DFT (PBEsol) predicts that ordered K0.5Li0.5Ge (Imm2) has a CBM effective mass of 0.57 m_0. SevenNet-l3i5 (machine-learned potential) gives AgLiTa2O6 (R3) a VRH shear modulus G of 55.19 GPa, a Hill Young's modulus EH of 141.0 GPa, a second-order elastic constant C11 of 183.2 GPa, a second-order elastic constant C12 of 55.36 GPa, a second-order elastic constant C13 of 69.80 GPa and a second-order elastic constant C33 of 197.5 GPa. EAM (force field) predicts that MoCu5 (R-3c) (under biaxial strain of +3% in the (0001) plane, other dimensions fixed) has an E_strained − E_unstrained of 11.73 meV atom⁻¹ and a mean in-plane stress (negative in compression) of 4.761 GPa. DFT (PBEsol) predicts that Cu3In2AlO6 (C2/m) has a computed E_gap of 0.79 eV.